Calculated properties

Zr_Hf at the (100) twin boundary in monoclinic HfO2, substituting for Hf 3.9 Å from the boundary plane, charge 0, one solute atom per 1.10 nm² | DFT (r2SCAN) (remark: not checked against measurements) | impurity segregation energy with respect to a substitutional lattice site in bulk HfO2 (negative if bound) 0.00 eV